Simulation summary

At the r2SCAN+rVV10 level, the reaction O-H* + Mo(NtBu)2(NMe2)2 → O-Mo(NtBu)2(NMe2)* + HNMe2 (Mo(NtBu)2(NMe2)2 = bis(tert-butylimido)bis(dimethylamido)molybdenum) at a full inhibitor layer of aniline (bound by aniline + OH* → C6H6N* + H2O; 4.5 per nm²), less one molecule per cell, on amorphous Al2O3 with 7.2 OH per nm² (1.11 nm² cell) (remark: not checked against measurements; from a constrained structure, not a true saddle; one patch of a glass that a learned potential made; the slab has a lower form) shows a transition-state level, with the zero of energy at the separated reactants of 5.41 eV and a shift of the transition-state energy by the inhibitor, inhibited less uninhibited surface, each at its best site of 6.60 eV.
According to HSE06-D3(BJ)//r2SCAN+rVV10, the reaction [C5H9O2]* + Mo(CO)6 → [C5H9O2]Mo(CO)5* + CO at a full inhibitor layer of pivalic acid (bound by tBuCOOH + NH2* → C5H9O2* + NH3; 3.4 per nm²), less one molecule per cell, on amorphous Si3N4 film surface with NH2 and NH site densities of 4.3 and 4.3 nm⁻², respectively (1.16 nm² supercell) (remark: not checked against measurements; its edge-sharing tetrahedra may be unusually reactive; one patch of a glass that a learned potential made; the slab has a lower form) has a transition-state level, with the zero of energy at the separated reactants of 0.77 eV, an activation barrier relative to the adsorbed state of 1.43 eV, a ΔE_r for forming the adsorbed products from the non-interacting reactants of 0.35 eV and a reaction energy from the separated reactants to the separated products of 0.37 eV.
According to HSE06-D3(BJ)//r2SCAN+rVV10, the reaction Ru(tmm)(CO)3 → Ru(tmm)(CO)2* + CO (Ru(tmm)(CO)3 = tricarbonyl(trimethylenemethane)ruthenium) at a full inhibitor layer of tris(dimethylamino)(methyl)silane (bound by SiMe(NMe2)3 + H* → SiC5H15N2* + C2H7N; 1.4 per nm²), less one molecule per cell, on a-SiO2 (4.1 OH/nm²) (1.45 nm² supercell) (remark: not checked against measurements; an unconfirmed saddle; one patch of a glass that a learned potential made; the slab has a lower form) has a transition-state level, with the zero of energy at the separated reactants of 1.06 eV, an activation barrier relative to the adsorbed state of 1.91 eV and a shift of the transition-state energy by the inhibitor, inhibited less uninhibited surface, each at its best site of 0.12 eV.
At the optB88-vdW//r2SCAN+rVV10 level, the reaction [C5H7O2]* + MoCl5 → Cl* + [C5H7O2]MoCl4* at a full inhibitor layer of acetylacetone (enol) (bound by Hacac + OH* → C5H7O2* + H2O; 3.1 per nm²), less one molecule per cell, on a-Ta2O5 (4.7 OH/nm²) (1.27 nm² supercell) (remark: not checked against measurements; one patch of a glass that a learned potential made; the slab has a lower form) shows a transition-state level, with the zero of energy at the separated reactants of -0.13 eV and an activation barrier relative to the adsorbed state of 1.41 eV.
At the optB88-vdW//r2SCAN+rVV10 level, the reaction Mo(NtBu)2(NMe2)2 → Mo(NtBu)(NMe2)2* + NtBu* (Mo(NtBu)2(NMe2)2 = bis(tert-butylimido)bis(dimethylamido)molybdenum) at a full inhibitor layer of 3-hexyne (bound by hexyne → C6H9* + ½ H2; 3.4 per nm²), less one molecule per cell, on bare W(110) surface (1.48 nm² supercell) (remark: not checked against measurements; from a constrained structure, not a true saddle) shows a transition-state level, with the zero of energy at the separated reactants of 3.80 eV, an activation barrier relative to the adsorbed state of 4.95 eV and a shift of the transition-state energy by the inhibitor, inhibited less uninhibited surface, each at its best site of 8.29 eV.
According to optB88-vdW//r2SCAN+rVV10, the reaction HfI4 → HfI3* + I* at a full inhibitor layer of aniline (bound by aniline → C6H6N* + ½ H2; 1.9 per nm²) on bare Ru(0001) (1.57 nm² cell) (remark: not checked against measurements; an unconfirmed saddle; the inhibitors move aside, over an unknown barrier) has a transition-state level, with the zero of energy at the separated reactants of -3.63 eV and a shift of the transition-state energy by the inhibitor, inhibited less uninhibited surface, each at its best site of 1.00 eV.
At the optB88-vdW//r2SCAN+rVV10 level, the reaction Hf(NMe2)4 → Hf(NMe2)3* + NMe2* (Hf(NMe2)4 = tetrakis(dimethylamido)hafnium) at a full inhibitor layer of butanethiol (bound by BuSH → C4H9S* + ½ H2; 5.6 per nm²) on bare Cu(110) surface (1.08 nm² supercell) (remark: not checked against measurements; a surface atom is drawn up, over an unknown barrier; from a constrained structure, not a true saddle; the inhibitors move aside, over an unknown barrier) shows a transition-state level, with the zero of energy at the separated reactants of 3.37 eV and an activation barrier relative to the adsorbed state of 4.15 eV.
At the r2SCAN+rVV10 level, the reaction Ru(tmm)(CO)3 → Ru(tmm)(CO)2* + CO* (Ru(tmm)(CO)3 = tricarbonyl(trimethylenemethane)ruthenium) at a full inhibitor layer of pyrrole (bound by pyrrole → C4H4N* + ½ H2; 3.9 per nm²) on TiN(100) (clean surface) (1.78 nm² supercell) (remark: not checked against measurements; from a constrained structure, not a true saddle; the inhibitors move aside, over an unknown barrier) shows a transition-state level, with the zero of energy at the separated reactants of 0.94 eV, an activation barrier relative to the adsorbed state of 1.98 eV and a shift of the transition-state energy by the inhibitor, inhibited less uninhibited surface, each at its best site of 1.71 eV.
According to rev-vdW-DF2//r2SCAN+rVV10, the reaction Mo(CO)6 → Mo(CO)5* + CO (neutral ligand's displacement) on hydroxylated monoclinic HfO2(-111), with 2.3 terminal OH and 2.3 bridging OH per nm² (1.31 nm² cell) (remark: not checked against measurements; the barrier may be largely the molecule's release from another site) has a ΔE‡ measured from the infinitely separated reactants of 0.53 eV and a reverse activation barrier measured from the adsorbed final state of 0.65 eV.
At the HSE06-D3(BJ)//r2SCAN+rVV10 with a CCSD(T) cluster correction level, the etch step (*Si)GeCl3 + Cl(g) → *Si• + GeCl4(g) (Cl• breaking the last Ge-Si back bond, from the Ge side; once the site has reacted with 2 Cl2; Ge in place of the reacting Si atom) on Si(100)-(2×1), with one Cl on each dimer atom (1.18 nm² cell) (remark: this method missed its lab check on barriers; a lower path may exist; includes the strain of a crowded layer; semilocal DFT tends to lower or remove radicals' barriers; without the halogen atom's spin-orbit coupling) shows a relative energy of the transition state, with the separated reactants as zero of 0.44 eV.
At the r2SCAN+rVV10 level, the reaction SiH2(NEt2)2 → C8H21N2Si* + H* (by C-H scission; SiH2(NEt2)2 = bis(diethylamino)silane) on bare Mo(110) surface (1.12 nm² supercell) (remark: this method missed its lab check on barriers) shows a transition-state level, with the zero of energy at the separated reactants of -2.95 eV.
At the HSE06-D3(BJ)//r2SCAN+rVV10 level, the reaction O-H* + MoO2Cl2 → O-MoO2Cl* + HCl at a full inhibitor layer of butanal (bound by butanal + H* → C4H9O*; 3.0 per nm²), less one molecule per cell, on hydroxylated monoclinic ZrO2(-111), with 4.5 bridging OH per nm² (1.33 nm² cell) (remark: not checked against measurements; from a constrained structure, not a true saddle; the products lie above the transition state) shows a transition-state level, with the zero of energy at the separated reactants of -1.49 eV and a shift of the transition-state energy by the inhibitor, inhibited less uninhibited surface, each at its best site of 0.84 eV.
At the optB88-vdW//r2SCAN+rVV10 level, the reaction HfCl4 → HfCl3* + Cl* at a full inhibitor layer of (dimethylamino)trimethylsilane (bound by SiMe3(NMe2) → SiC5H14N* + ½ H2; 0.9 per nm²) on bare NiSi(010), in the setting Pnma, whose b is the shortest axis (1.13 nm² cell) (remark: not checked against measurements; the slab has a lower form) shows a transition-state level, with the zero of energy at the separated reactants of -1.07 eV, an activation barrier relative to the adsorbed state of 0.41 eV, a shift of the transition-state energy by the inhibitor, inhibited less uninhibited surface, each at its best site of 0.19 eV and a ΔE_r for forming the adsorbed products from the non-interacting reactants of -1.46 eV.
At the rev-vdW-DF2 on r2SCAN+rVV10 geometries level, the reaction Si-O + NH3 → Si-NH2 + H-O of one molecule with one Si-O bond in borophosphosilicate glass with three B and two P to 14 Si (modelled as Si28B6P4O75) (mean over 3 typical bonds) (remark: barely checked against measurements; the glass is a bond-switching model; probably about 0.2 eV too low, to judge by coupled cluster on molecules; at some sites a higher saddle may lie on the way) shows a barrier height ΔE‡ relative to the infinitely separated molecule and glass of 1.59 eV.